Computed values

| Crystal | Space group | Case | Theory | Remark | Result |
|---|---|---|---|---|---|
| alpha-Al2O3 | R-3c | Al-site Re, spin state with total moment 1 μB for defect charge -3 and 0 μB for defect charge -4 | HSE06 + one-dimensional multiphonon theory | one charge is never the lowest (negative U); an unsure charge correction; the repulsion is overstated; such values missed their lab check badly, and real capture can be far faster | direct nonradiative multiphonon electron capture cross section at T = 300 K, initial charge state -3 8.9e-20 cm²; direct nonradiative multiphonon electron capture cross section at T = 150 K, initial charge state -3 2.6e-21 cm²; direct nonradiative multiphonon electron capture cross section at T = 450 K, initial charge state -3 4.3e-19 cm²; direct multiphonon rate coefficient for electron capture at T = 300 K into the defect with initial charge q = -3 1.7e-12 cm³/s; activation energy of the electron capture cross-section near 300 K, charge state -3 0.11 eV |
| beta-Si3N4 | - | N-site O complexed with a N vacancy, on N bonded to 3 Si at 1.73 Å on average and N bonded to 3 Si at 1.74 Å on average, magnetization 1 μB per cell at charge -1 and 0 μB per cell at charge -2 | r2SCAN + one-dimensional multiphonon theory with HSE06 coupling | depends on where the coupling is taken; such values missed their lab check badly, and real capture can be far faster | direct nonradiative multiphonon electron capture cross section at T = 300 K, initial charge state -1 7.2e-19 cm² |
| diamond cubic Si | Fd-3m | Au on Si's site next to interstitial C, net spin 0 μB at charge -1 and 1 μB at charge -2 | HSE06 + one-dimensional multiphonon theory | the same atoms are lower as another defect; the spin is unsure; may be a broken-symmetry spin state; such values missed their lab check badly, and real capture can be far faster | direct nonradiative multiphonon electron capture cross section at T = 300 K, initial charge state -1 2.9e-17 cm²; direct nonradiative multiphonon electron capture cross section at T = 150 K, initial charge state -1 1.5e-17 cm²; direct nonradiative multiphonon electron capture cross section at T = 450 K, initial charge state -1 3.5e-17 cm²; direct multiphonon rate coefficient for electron capture at T = 300 K into the defect with initial charge q = -1 6e-10 cm³/s; activation energy of the electron capture cross-section near 300 K, charge state -1 0.02 eV |
| wurtzite ZnO | - | O-site As, spin state with total moment 1 μB for defect charge 0 and 0 μB for defect charge -1 | DD-r2SCAN + one-dimensional multiphonon theory with HSE06 coupling | other routes probably dominate; such values missed their lab check badly, and real capture can be far faster | direct nonradiative multiphonon electron capture cross section at T = 300 K, initial charge state 0 1.2e-17 cm² |
| monoclinic HfO2 | P21/c | Si on Hf's site next to interstitial H, net spin 1 μB at charge 0 and 0 μB at charge -1 | r2SCAN + one-dimensional multiphonon theory with HSE06 coupling | one charge is never the lowest (negative U); one vibration describes it poorly; the host also self-traps holes; from an extrapolated curve; near or past the s-wave limit, so it only shows fast capture; such values missed their lab check badly, and real capture can be far faster | direct multiphonon hole capture cross-section at 300 K, charge state -1 2.1e-13 cm² |
| monoclinic ZrO2 | - | Zr-site Sn, spin state with total moment 1 μB for defect charge +1 and 0 μB for defect charge 0 | DD-r2SCAN + one-dimensional multiphonon theory with HSE06 coupling | the carrier changes its orbital on the way; the host also self-traps holes; from an extrapolated curve; near or past the s-wave limit, so it only shows fast capture; such values missed their lab check badly, and real capture can be far faster | direct multiphonon hole capture cross-section at 300 K, charge state 0 2.2e-14 cm² |
| wurtzite GaN | P6_3mc | Ga-site Li complexed with Ga-site Zn, spin state with total moment 1 μB for defect charge -2 and 0 μB for defect charge -3 | HSE06 + one-dimensional multiphonon theory | the pair isn't bound at some charges; from an extrapolated curve; other routes probably dominate; such values missed their lab check badly, and real capture can be far faster | direct multiphonon hole capture cross-section at 300 K, charge state -3 1.1e-19 cm²; direct multiphonon hole capture cross-section at 150 K, charge state -3 5.1e-20 cm²; direct multiphonon hole capture cross-section at 450 K, charge state -3 4.5e-19 cm²; Cp (300 K, direct multiphonon capture, defect charge q = -3 before capture) 1.1e-12 cm³/s; activation energy of the hole capture cross section near 300 K for charge state -3 0.07 eV |
| 4H-SiC | P63mc | As on Si's site next to B on C's site, on the quasi-cubic site of C and the quasi-cubic site of Si, net spin 1 μB at charge +1 and 0 μB at charge 0 | DD-r2SCAN + one-dimensional multiphonon theory with HSE06 coupling | the carrier changes its orbital on the way; from an extrapolated curve; near or past the s-wave limit, so it only shows fast capture; such values missed their lab check badly, and real capture can be far faster | direct multiphonon hole capture cross-section at 300 K, charge state 0 7.5e-14 cm² |
| monoclinic Ga2O3 | - | Ga-site Li complexed with an O vacancy, 3 Ga around the O site (mean 1.91 Å) and 6 O around the Ga site (mean 2.00 Å), M = 1 μ_B for charge -1, 0 μ_B for charge -2, charge -2 in its metastable form | HSE06 + one-dimensional multiphonon theory | one charge is never the lowest (negative U); such values missed their lab check badly, and real capture can be far faster | direct nonradiative multiphonon electron capture cross section at T = 300 K, initial charge state -1 1.4e-16 cm²; direct nonradiative multiphonon electron capture cross section at T = 150 K, initial charge state -1 4.5e-18 cm²; direct nonradiative multiphonon electron capture cross section at T = 450 K, initial charge state -1 6.8e-16 cm²; direct multiphonon rate coefficient for electron capture at T = 300 K into the defect with initial charge q = -1 3.3e-09 cm³/s; activation energy of the electron capture cross-section near 300 K, charge state -1 0.11 eV |
| anatase TiO2 | - | Ti-site Sc, spin state with total moment 0 μB for defect charge +1 and 1 μB for defect charge 0 | DD-r2SCAN + one-dimensional multiphonon theory with HSE06 coupling | the same atoms are lower as another defect; the spin is unsure; may be a broken-symmetry spin state; the host also self-traps holes; from an extrapolated curve; such values missed their lab check badly, and real capture can be far faster | direct multiphonon hole capture cross-section at 300 K, charge state 0 8.8e-15 cm² |
| low quartz (SiO2) | - | Si-site C complexed with O-site F, N↑ − N↓ equivalent to 0 μB at q = +1 and 1 μB at q = 0, higher-lying local minimum at q = 0 | r2SCAN + one-dimensional multiphonon theory with HSE06 coupling | the carrier changes its orbital on the way; such values missed their lab check badly, and real capture can be far faster | direct multiphonon hole capture cross-section at 300 K, charge state 0 7.4e-20 cm² |
| ZnGaInO4 | P2/m | Zn-site Li complexed with the F interstitial, ordered-cation model, N↑ − N↓ equivalent to 4 μB at q = +2 and 3 μB at q = +1 | HISS + one-dimensional multiphonon theory with HSE06 coupling | the same atoms are lower as another defect; from an extrapolated curve; other routes probably dominate; such values missed their lab check badly, and real capture can be far faster | direct nonradiative multiphonon electron capture cross section at T = 300 K, initial charge state +2 2.4e-23 cm² |
| wurtzite AlN | P63mc | S on N's site next to a vacancy of Al, net spin 1 μB at charge -1 and 0 μB at charge -2 | HISS + one-dimensional multiphonon theory with HSE06 coupling | from an extrapolated curve; other routes probably dominate; such values missed their lab check badly, and real capture can be far faster | direct multiphonon hole capture cross-section at 300 K, charge state -2 4.6e-22 cm² |
| sinoite (Si2N2O) | - | O antisite on the N site, spin state with total moment 1 μB for defect charge -2 and 0 μB for defect charge -3 | DD-r2SCAN + one-dimensional multiphonon theory with HSE06 coupling | one charge is never the lowest (negative U); one vibration describes it poorly; the repulsion is overstated; such values missed their lab check badly, and real capture can be far faster | direct nonradiative multiphonon electron capture cross section at T = 300 K, initial charge state -2 5.3e-23 cm² |
| hexagonal La2O3 | P-3m1 | La-site Si, N↑ − N↓ equivalent to 1 μB at q = 0 and 0 μB at q = -1, higher-lying local minimum at q = 0 | r2SCAN + one-dimensional multiphonon theory with HSE06 coupling | one charge is never the lowest (negative U); depends on where the coupling is taken; such values missed their lab check badly, and real capture can be far faster | direct nonradiative multiphonon electron capture cross section at T = 300 K, initial charge state 0 7.5e-16 cm² |
| zinc-blende GaAs | F-43m | As-site Se complexed with an As vacancy, spin state with total moment 0 μB for defect charge +2 and 1 μB for defect charge +1 | r2SCAN + one-dimensional multiphonon theory with HSE06 coupling | one charge is never the lowest (negative U); the pair isn't bound at some charges; the carrier changes its orbital on the way; one vibration describes it poorly; from an extrapolated curve; other routes probably dominate; such values missed their lab check badly, and real capture can be far faster | direct nonradiative multiphonon electron capture cross section at T = 300 K, initial charge state +2 8.2e-15 cm² |
| cubic Y2O3 | Ia-3 | Y-site Sn, 6-fold O-coordinated Y site, mean distance 2.28 Å, total magnetic moment 1 μB for q = 0 and 0 μB for q = -1 | r2SCAN + one-dimensional multiphonon theory with HSE06 coupling | one charge is never the lowest (negative U); the host also self-traps holes; other routes probably dominate; depends on where the coupling is taken; such values missed their lab check badly, and real capture can be far faster | direct multiphonon hole capture cross-section at 300 K, charge state -1 2.7e-19 cm² |
| ordered Hf0.5Zr0.5O2 | Pc | O-site C, O site, 2 Hf + 2 Zr neighbours at a mean 2.19 Å, net moment 0 μB at charge +2 and 1 μB at charge +1, metastable form at charge +1 | HISS + one-dimensional multiphonon theory with HSE06 coupling | it has rearranged away from the named sites; one charge is never the lowest (negative U); from an extrapolated curve; near or past the s-wave limit, so it only shows fast capture; such values missed their lab check badly, and real capture can be far faster | direct nonradiative multiphonon electron capture cross section at T = 300 K, initial charge state +2 1.7e-13 cm² |
| diamond-cubic Ge | - | substitutional P impurity complexed with a substitutional P impurity, spin state with total moment 1 μB for defect charge +1 and 0 μB for defect charge 0 | HISS + one-dimensional multiphonon theory with HSE06 coupling | the pair isn't bound at some charges; from an extrapolated curve; other routes probably dominate; such values missed their lab check badly, and real capture can be far faster | direct nonradiative multiphonon electron capture cross section at T = 300 K, initial charge state +1 1.5e-15 cm² |
| zinc-blende GaP | F-43m | Ga antisite on the P site, spin state with total moment 2 μB for defect charge 0 and 1 μB for defect charge -1 | r2SCAN + one-dimensional multiphonon theory with HSE06 coupling | the spin is unsure; from an extrapolated curve; other routes probably dominate; such values missed their lab check badly, and real capture can be far faster | direct multiphonon hole capture cross-section at 300 K, charge state -1 1.4e-16 cm² |